DFT results

crystal & space group & case & method & remark & result \\
\hline
4H-silicon carbide & - & interstitial Ir, 4H polytype, charge 0, spin 1/2, about C1 symmetry, nucleus: Si with 3 C at 1.81 to 2.03 Å and 1 Ir at 2.14 Å, 2.87 Å from the atom with the most spin & HSE06 & - & net spin on the atom (in its Voronoi cell) 0.023 electrons; net s spin on the atom (in its PAW sphere) 0.007 electrons; net p spin on the atom (in its PAW sphere) 0.008 electrons; net d spin on the atom (in its PAW sphere) 0.001 electrons \\
monoclinic hafnia & - & complex formed by a substitutional Sn impurity at the Hf site and a substitutional W impurity at the Hf site, charge -2, spin 1, about C1 symmetry, nucleus: Sn with 4 O at 2.16 to 2.47 Å, part of the defect, 3.25 Å from the atom with the most spin & PBEsol on HSE06 geometries & - & net spin on the atom (in its Voronoi cell) 0.006 electrons \\
c-silicon & - & complex formed by Ga on a lattice site and interstitial Cr, charge +1, spin 2, about Cs symmetry, nucleus: Ga with 4 Si at 2.33 to 2.54 Å and 1 Cr at 2.46 Å, part of the defect, 2.46 Å from the atom with the most spin & HSE06 & - & net spin on the atom (in its Voronoi cell) -0.033 electrons; net s spin on the atom (in its PAW sphere) -0.007 electrons; net p spin on the atom (in its PAW sphere) -0.051 electrons; net d spin on the atom (in its PAW sphere) 0.010 electrons \\
zinc-blende gallium arsenide & F-43m & complex formed by a substitutional Be impurity at the Ga site and a substitutional O impurity at the As site, charge -1, spin 1/2, about Cs symmetry, nucleus: Ga with 4 As at 2.44 to 2.46 Å, 4.06 Å from the atom with the most spin & PBEsol on HSE06 geometries & this charge is never the stable one & net spin on the atom (in its Voronoi cell) 0.024 electrons \\
HfZrO4 & Pc & Mg on Hf's site next to Ti on Hf's site, polar orthorhombic phase, Hf and Zr in alternate (001) planes, charge -1, spin 1/2, about C1 symmetry, nucleus: Ti with 7 O at 1.78 to 2.57 Å, part of the defect, 3.8 Å from the atom with the most spin & r2SCAN on HSE06 geometries & this charge is never the stable one & net spin on the atom (in its Voronoi cell) -0.001 electrons \\
sinoite (disilicon dinitride oxide) & - & substitutional Mn impurity at the Si site, charge -2, spin 5/2, about C1 symmetry, nucleus: Si with 1 O at 1.64 Å and 3 N at 1.65 to 1.75 Å, 3.07 Å from the atom with the most spin & DD-PBE0 on HSE06 geometries & - & net spin on the atom (in its Voronoi cell) 0.011 electrons \\
diamond-cubic Ge & Fd-3m & Bi on Ge's site next to C on Ge's site, at the measured lattice, charge 0, spin 1/2, about C3v symmetry, nucleus: Ge with 4 Ge at 2.45 Å, 10.5 Å from the atom with the most spin, mean of 3 alike & r2SCAN on HSE06 geometries & - & net spin on the atom (in its Voronoi cell) 0.009 electrons \\
alpha-quartz silica & - & substitutional Cd impurity at the Si site, charge +1, spin 3/2, about C1 symmetry, nucleus: Si with 4 O at 1.60 to 1.67 Å, 1.67 Å from the atom with the most spin & r2SCAN on HSE06 geometries & a lower, rearranged state exists & net spin on the atom (in its Voronoi cell) 0.000 electrons \\
cubic C (carbon) & Fd-3m & complex formed by Si on a lattice site and a C self-interstitial, charge +1, spin 1/2, about Cs symmetry, nucleus: C with 3 C at 1.30 to 1.44 Å, part of the defect and with the most spin & r2SCAN on HSE06 geometries & - & net spin on the atom (in its Voronoi cell) 0.597 electrons \\
β-Si3N4 & P63/m & Ag on Si's site, charge -1, spin 1, about Cs symmetry, nucleus: Si with 4 N at 1.64 to 1.75 Å, 3.0 Å from the atom with the most spin, mean of 2 alike & DD-PBE0 on HSE06 geometries & - & net spin on the atom (in its Voronoi cell) 0.000 electrons \\
ZrSiO4 & I41/amd & Y on Zr's site next to interstitial H, charge -1, spin 1/2, about C1 symmetry, nucleus: Si with 4 O at 1.59 to 1.68 Å, 3.9 Å from the atom with the most spin & PBEsol on HSE06 geometries & this charge is never the stable one & net spin on the atom (in its Voronoi cell) 0.001 electrons \\
alpha-aluminum oxide & R-3c & complex formed by a substitutional Hf impurity at the Al site and a substitutional Hf impurity at the Al site, charge +1, spin 1/2, about D3 symmetry, nucleus: Hf with 6 O at 2.01 to 2.15 Å, part of the defect and with the most spin, mean of 2 alike & DD-PBE0 on HSE06 geometries & - & net spin on the atom (in its Voronoi cell) 0.339 electrons \\
m-zirconium dioxide & - & complex formed by a substitutional Ge impurity at the Zr site and a substitutional Si impurity at the Zr site, charge +1, spin 1/2, about C1 symmetry, nucleus: Zr with 7 O at 2.04 to 2.27 Å, 2.25 Å from the atom with the most spin & PBEsol on HSE06 geometries & - & net spin on the atom (in its Voronoi cell) -0.003 electrons \\
zircon-type hafnium silicate & - & substitutional Fe impurity at the Hf site, charge 0, spin 3, about C1 symmetry, nucleus: Si with 4 O at 1.59 to 1.67 Å, 3.28 Å from the atom with the most spin & r2SCAN on HSE06 geometries & the ground state is unsure & net spin on the atom (in its Voronoi cell) -0.011 electrons \\
rutile SnO2 & P42/mnm & Zn on Sn's site next to a vacancy of O, charge +1, spin 1/2, about Cs symmetry, nucleus: Sn with 6 O at 2.04 to 2.08 Å, 4.77 Å from the atom with the most spin, mean of 2 alike & DD-PBE0 on HSE06 geometries & - & net spin on the atom (in its Voronoi cell) 0.000 electrons \\
wurtzite aluminum nitride & P63mc & complex formed by a substitutional S impurity at the N site and a substitutional Si impurity at the Al site, charge +1, spin 1/2, about Cs symmetry, nucleus: Al with 4 N at 1.89 to 1.93 Å, 3.28 Å from the atom with the most spin & DD-PBE0 on HSE06 geometries & - & net spin on the atom (in its Voronoi cell) 0.017 electrons \\
zinc-blende GaP & F-43m & Te on P's site next to a vacancy of Ga, charge -1, spin 1/2, about Cs symmetry, nucleus: Ga with 4 P at 2.35 to 2.38 Å, 2.35 Å from the atom with the most spin, mean of 2 alike & HSE06 & - & net spin on the atom (in its Voronoi cell) 0.009 electrons; net s spin on the atom (in its PAW sphere) -0.003 electrons; net p spin on the atom (in its PAW sphere) -0.002 electrons; net d spin on the atom (in its PAW sphere) 0.011 electrons \\
hexagonal La2O3 & P-3m1 & Si on La's site next to Sr on La's site, charge +1, spin 1/2, about C1 symmetry, nucleus: La with 7 O at 2.35 to 2.70 Å, 2.7 Å from the atom with the most spin & DD-PBE0 on HSE06 geometries & a lower, rearranged state exists & net spin on the atom (in its Voronoi cell) -0.004 electrons \\
zinc-blende Si0.5Ge0.5 & F-43m & complex formed by a substitutional Ga impurity at the Si site and a Si monovacancy, an ordered alloy, charge 0, spin 1/2, about C1 symmetry, nucleus: Ga with 4 Ge at 2.42 to 2.56 Å, part of the defect, 4.38 Å from the atom with the most spin & DD-PBE0 on HSE06 geometries & - & net spin on the atom (in its Voronoi cell) 0.003 electrons \\
tetragonal SrTiO3 & I4/mcm & Ru on Ti's site, charge +1, spin 3/2, about C1 symmetry, nucleus: Ti with 6 O at 1.87 to 2.04 Å, 3.93 Å from the atom with the most spin, mean of 3 alike & r2SCAN on HSE06 geometries & some of the distortion may be the host's own & net spin on the atom (in its Voronoi cell) 0.004 electrons \\
cubic yttria & - & complex formed by a substitutional Ca impurity at the Y site and a substitutional Zr impurity at the Y site, charge +1, spin 1/2, on the Y site with 6 O at a mean 2.28 Å and the Y site with 6 O at a mean 2.28 Å, about C1 symmetry, nucleus: Y with 6 O at 2.17 to 2.54 Å, 2.54 Å from the atom with the most spin & r2SCAN on HSE06 geometries & - & net spin on the atom (in its Voronoi cell) -0.004 electrons \\
wurtzite gallium nitride & - & complex formed by a substitutional Fe impurity at the Ga site and a substitutional P impurity at the N site, charge +1, spin 2, about C3v symmetry, nucleus: P with 1 Fe at 2.22 Å and 3 Ga at 2.26 Å, part of the defect, 2.22 Å from the atom with the most spin & HSE06 & may be spin-contaminated & net spin on the atom (in its Voronoi cell) -0.208 electrons; net s spin on the atom (in its PAW sphere) -0.002 electrons; net p spin on the atom (in its PAW sphere) -0.143 electrons; net d spin on the atom (in its PAW sphere) 0.006 electrons \\